{"compound": "clean (100)-oriented TiN surface", "system": "reaction MoO2Cl2 → MoO2Cl* + Cl* at a full inhibitor layer of methanesulfonic acid (bound by MeSO3H → CH3SO3* + ½ H2; 5.6 per nm²), 1.78 nm² supercell", "method": "r2SCAN+rVV10", "remark": "not checked against measurements; from a constrained structure, not a true saddle; its electronic state is in doubt", "transition-state level, with the zero of energy at the separated reactants [eV]": 4.43, "activation barrier from the adsorbed state [eV]": 4.88, "change in transition-state energy on inhibition, inhibited minus uninhibited, most favourable site on each surface [eV]": 8.39}
{"compound": "a-HfO2 slab with 6.7 surface OH per nm²", "system": "reaction Hf(NMe2)4 → HfC8H24N4(H)* (in which the surface's O-H bond parts, with what it took from the surface in brackets; Hf(NMe2)4 = tetrakis(dimethylamido)hafnium) at a full inhibitor layer of 1,2-ethanedithiol (bound by ethanedithiol + OH* → C2H5S2* + H2O; 3.3 per nm²), 1.19 nm² supercell", "method": "r2SCAN+rVV10", "remark": "not checked against measurements; one patch of a glass that a learned potential made", "transition-state level, with the zero of energy at the separated reactants [eV]": -0.46, "activation barrier from the adsorbed state [eV]": 0.39}
{"compound": "bare W(110)", "system": "reaction ZrCp(NMe2)3 → C11H22N3Zr* + H* (by C-H scission; ZrCp(NMe2)3 = (cyclopentadienyl)tris(dimethylamido)zirconium) at a full inhibitor layer of butanethiol (bound by BuSH → C4H9S* + ½ H2; 6.1 per nm²), 1.48 nm² cell", "method": "optB88-vdW//r2SCAN+rVV10", "remark": "not checked against measurements; from a constrained structure, not a true saddle", "transition-state level, with the zero of energy at the separated reactants [eV]": 6.39, "activation barrier from the adsorbed state [eV]": 7.09, "change in transition-state energy on inhibition, inhibited minus uninhibited, most favourable site on each surface [eV]": 9.21}
{"compound": "clean (111) facet of Cu", "system": "reaction AlHMe2 → AlHMe* + Me* (AlHMe2 = hydridodimethylaluminium) at a full inhibitor layer of butanethiol (bound by BuSH → C4H9S* + ½ H2; 6.1 per nm²), 1.48 nm² supercell", "method": "rev-vdW-DF2//r2SCAN+rVV10", "remark": "not checked against measurements; from a constrained structure, not a true saddle; the inhibitors move aside, over an unknown barrier; the top may be a constrained point on the way into the layer", "transition-state level, with the zero of energy at the separated reactants [eV]": 1.66, "change in transition-state energy on inhibition, inhibited minus uninhibited, most favourable site on each surface [eV]": 2.51}